DFT results

Task: estimate the RPBE on r2SCAN geometries result for substitutional B on the Ti site in amorphous TiB2 (avg. over sites) (remark: not checked against measurements; a learned potential made the glass; some hops don't start from their lowest state; some hops differ from the host atom's; only 2 sites gave a value; sites were chosen for an easy hop of the host's atom).
Answer: binding energy to a neighboring Ti vacancy (positive = attractive) 0.04 eV

Task: estimate the r²SCAN result for Pt on Ti's site in amorphous Ti38B25N37 (mean over sites) (remark: not checked against measurements; a learned potential made the glass; some hops differ from the host atom's; sites were chosen for an easy hop of the host's atom).
Answer: binding energy to a neighboring Ti vacancy (positive = attractive) -0.28 eV and ΔQ relative to Ti self-diffusion (ΔE_m − E_b, vacancy mechanism, E_b > 0 for attraction) 0.25 eV